Calculated properties

Within r²SCAN+rVV10, the etch step (*O)3Si(CH3) + HCl(g) → (*O)2SiCl(CH3) + *OH (HCl breaking the Si-O back bond) on α-cristobalite SiO2(101) surface with 4.9 single silanols/nm² (1.63 nm² cell) (remark: charges from the smooth valence density) is found to have a total Bader charge of the atoms that came from the gas (at the transition state) of -0.03 e and a total Bader charge of the atoms that came from the gas (with the products adsorbed) of -0.10 e.